DFT results

SrMgAl2 in R3m was studied in optB86b-vdW, where its DOS near EF (about ±0.2 eV) equals 0.647 states/eV per atom and its avg. Fermi velocity vF equals 4.699 10⁵ m/s. AlGa₃As₃N in Pmm2 was studied in r²SCAN, where its DOS near EF (about ±0.2 eV) equals 0.021 states/eV per atom. Ti4ZnInN2 in P-6m2 was studied in HSE06, where its DOS near EF (about ±0.2 eV) equals 0.318 states/eV per atom. Within TASK, RhPt₃ in Pm3̄m is found to have a DOS near EF (about ±0.2 eV) of 1.669 states/eV per atom and an avg. Fermi velocity vF of 3.697 10⁵ m/s. Within r²SCAN, Si₃C in C2/m ((001) in-plane biaxial strain of +1.5%) is found to have a DOS near EF (about ±0.2 eV) of 0.185 states/eV per atom. W2Co3Cu in R-3m was studied in AM05, where its DOS near EF (about ±0.2 eV) equals 1.350 states/eV per atom, its degree of spin polarisation around EF equals -10.60 % and its maximum local spin moment equals 0.350 μB. In₂B₂PSb₃ in P3m1 was studied in r²SCAN, where its DOS near EF (about ±0.2 eV) equals 0.152 states/eV per atom. Within r²SCAN, ordered Ta₁.₅Nb₂.₅Pt in Amm2 (+1.2% shear, axes [010] and [100]) is found to have a DOS near EF (about ±0.2 eV) of 1.045 states/eV per atom, an E_strain of 0.433 meV atom⁻¹ and a τ_shear of 0.671 GPa. La₂SbTe in R3m was studied in r²SCAN, where its DOS near EF (about ±0.2 eV) equals 0.722 states/eV per atom, its avg. Fermi velocity vF equals 3.022 10⁵ m/s, its direction-averaged ωp equals 2.629 eV, its basal-plane Drude plasma energy ħω_p equals 2.927 eV, its intraband plasma energy for polarisation parallel to the c axis equals 1.898 eV and its direction-averaged ρλ equals 24.40 10⁻¹⁶ Ω m². Within LAK, TaNi2Cu in I4/mmm is found to have a DOS near EF (about ±0.2 eV) of 0.741 states/eV per atom and an avg. Fermi velocity vF of 1.685 10⁵ m/s. Within rev-vdW-DF2, ordered Hf₀.₅Zr₀.₅Se₁.₅Te₀.₅ in P3m1 ((0001) in-plane biaxial strain of +2%) is found to have a DOS near EF (about ±0.2 eV) of 0.146 states/eV per atom, an E_strain of 7.469 meV atom⁻¹ and an avg. in-plane stress (+ = tension) of 2.261 GPa. Within r²SCAN, Hf₂SiO in P6₃/mmc ((0001) in-plane biaxial strain of +0.5%) is found to have a DOS near EF (about ±0.2 eV) of 0.269 states/eV per atom, an E_strain of 0.549 meV atom⁻¹ and an avg. in-plane stress (+ = tension) of 1.210 GPa.